{"formula": "Be1 Ge2 Mg2 Ni1", "sg": "#115", "case": "spin-orbit: if heavy", "xc": "phonons alone in r²SCAN, at 300 K", "phonon contribution to the electrical resistivity at 300 K at the r2SCAN level, with any spin-orbit coupling (SOC) correction included [micro-ohm cm]": 15.03, "conduction-electron mean free path at 300 K calculated with r2SCAN plus any correction for spin-orbit interaction [nm]": 9.2}
{"formula": "nickel diphosphide", "sg": "#58", "case": "spin-orbit: if heavy", "xc": "phonons alone in r²SCAN, at 300 K", "phonon contribution to the electrical resistivity at 300 K at the r2SCAN level, with any spin-orbit coupling (SOC) correction included [micro-ohm cm]": 17.67, "conduction-electron mean free path at 300 K calculated with r2SCAN plus any correction for spin-orbit interaction [nm]": 26.8}